DFT results

1. a Si dangling bond (backed by three O) near the interface of SiO2 on Si0.75Ge0.25(110) strained to Si, 4.3 Å into the amorphous SiO2 from interface 2, total charge 0, reaction: Si-H + HCl → Si-Cl + H2: HISS (remark: one path at one site in one model; an end point may not be fully relaxed; not checked against measurements) saddle-point energy measured from the neutral passivated site and a gas-phase HCl molecule at infinite separation 2.31 eV, energy of the final state with respect to the neutral passivated site alone and a free HCl molecule -0.36 eV, ΔE_rxn (separated reactants → separated products) -0.48 eV